Computed values

* Ga2InPAs2(100) surface (space group I-4m2), 4.0 Å film: PBE ionization energy 4.97 eV
* CdP2SnS6 (space group R-3), 2D slab, 2 layers: rev-vdW-DF2 ionization energy 5.81 eV
* GaSe, 2D slab, under +2% of biaxial strain in its plane: PBE+D3 ionization energy 5.78 eV
* GeSi3(110) surface (space group Cmcm), 12.7 Å film, hydrogen-capped: PBE ionization energy 4.65 eV
* SnSSe(110) surface (space group I41md), 10.6 Å film: HSE06 ionization energy 6.32 eV
* TiSiO4 (space group Cmmm), (100) surface, 6.3 Å film: PBE ionization energy 7.78 eV
* CrCl3, 2D slab: HSE06 ionization energy 8.39 eV
* Ga8Se7S (space group Cm), 2D slab, 2 layers: PBE+D3(BJ) (remark: doubtful) ionization energy 5.58 eV
* TiS3, 2D slab: PBEsol ionization energy 5.39 eV
* Sb4Se3Te3(010) surface (space group C2/m), 6.2 Å film: WC (remark: doubtful: the cell's symmetry or starting geometry may have kept it from a lower structure) ionization energy 4.62 eV
* ZnS, (10-10) film, about 13 Å thick: HSE06@PBE ionization energy 6.84 eV
* Li2GeO3(100) surface (space group Cmc21), 4.8 Å film: PBE ionization energy 6.07 eV
* SiGe(010) surface (space group Imm2), 19.4 Å film, hydrogen-capped: RPBE ionization energy 4.27 eV
* nantokite (CuCl), (110)-oriented surface, 11.2 Å film: r2SCAN ionization energy 5.57 eV
* ZnSnO3(001) surface (space group C2/m), 18.0 Å film: HSE06@PBE ionization energy 8.99 eV
* InAl3As4 (space group Cm), (010) surface, 10.2 Å film: PBEsol ionization energy 5.25 eV